{"formula": "W₂HfSi₂C₅", "sg": "#156", "case": "lattice parameters set to W₂TiSi₂C₅ values", "xc": "r²SCAN", "remark": "without LO-TO splitting", "highest optical phonon frequency at Γ [1/cm]": 889}
{"formula": "K₂ZnGeCl₆", "sg": "#146", "case": "+1.5% equibiaxial strain in (101̄0)", "xc": "B3LYP", "remark": "without LO-TO splitting", "highest optical phonon frequency at Γ [1/cm]": 332}
{"formula": "ordered GaSb₀.₇₅P₀.₂₅", "sg": "#215", "case": "uniaxially strained by -1.5% along [111]", "xc": "CHGNet 0.3.0 (machine-learned potential)", "remark": "without LO-TO splitting", "highest optical phonon frequency at Γ [1/cm]": 237}
{"formula": "Co₂In₃", "sg": "#164", "xc": "GGA-PBEsol", "remark": "without LO-TO splitting", "highest optical phonon frequency at Γ [1/cm]": 230}
{"formula": "Ga₂GeTe", "sg": "#122", "case": "+2% equibiaxial strain in (001)", "xc": "GGA-PBEsol", "remark": "without LO-TO splitting", "highest optical phonon frequency at Γ [1/cm]": 277}
{"formula": "Na₂Pd₃O₄", "sg": "#71", "case": "uniaxially strained by +2% along [001]", "xc": "MACE-MPA-0 (machine-learned potential)", "remark": "without LO-TO splitting", "highest optical phonon frequency at Γ [1/cm]": 519}
{"formula": "ordered Zn₀.₂₅Hg₀.₇₅S", "sg": "#121", "xc": "GGA-PBEsol", "remark": "without LO-TO splitting", "highest optical phonon frequency at Γ [1/cm]": 296}
{"formula": "ZrGaAl₂", "sg": "#139", "case": "10 GPa", "xc": "HSE", "remark": "without LO-TO splitting", "highest optical phonon frequency at Γ [1/cm]": 339}